Simulation summary

According to CCSD(T)//ωB97X-D3(BJ), the gas-phase ion-pair formation e⁻ + Se(OH)(OiPr) → Se(OH)⁻ + OiPr⁺ (rearranged) + e⁻ (remark: not checked against measurements) has a thermochemical threshold energy at 0 K of 6.49 eV. According to B2GP-PLYP-D3(BJ)//ωB97X-D3(BJ), the dissociative attachment process e + TeOF → F⁻ + TeO in the gas phase (remark: not checked against measurements) has a thermochemical threshold energy at 0 K of 0.21 eV. According to r2SCAN-D4//ωB97X-D3(BJ), the gas-phase EI fragmentation pathway WO₂(NH₂) + e⁻ → WO(NH₂) + O⁺ + 2e⁻ (remark: not checked against measurements) has a thermochemical threshold energy at 0 K of 21.38 eV. At the PBE0-D3(BJ)//ωB97X-D3(BJ) level, the gas-phase ion-pair formation e⁻ + MnO2Cl → MnO2⁺ + Cl⁻ + e⁻ (remark: not checked against measurements; the double hybrid and the other functionals disagree; a ground state's spin is unsure) shows a thermochemical threshold energy at 0 K of 9.95 eV. According to r2SCAN-D4//ωB97X-D3(BJ), the gas-phase ion-pair formation e⁻ + IrCp(NMe3) → IrCp⁻ + NMe3⁺ + e⁻ (remark: not checked against measurements) has a thermochemical threshold energy at 0 K of 8.07 eV. According to r2SCAN-D4//ωB97X-D3(BJ), the gas-phase ion-pair formation e⁻ + nPr → C3H6⁺ + H⁻ + e⁻ (parent molecule: propyl radical) (remark: not checked against measurements) has a thermochemical threshold energy at 0 K of 10.21 eV. According to PBE0-D3(BJ)//ωB97X-D3(BJ), the gas-phase dissociative electron attachment e⁻ + GeCl(NMe2) → GeCl + NMe2⁻ (remark: not checked against measurements) has a thermochemical threshold energy at 0 K of 2.82 eV. At the ωB97M-V//ωB97X-D3(BJ) level, the gas-phase dissociative ionization e⁻ + SeMe(NHMe) → Se(NHMe)⁺ + CH3 + 2 e⁻ (remark: not checked against measurements) shows a thermochemical threshold energy at 0 K of 10.36 eV.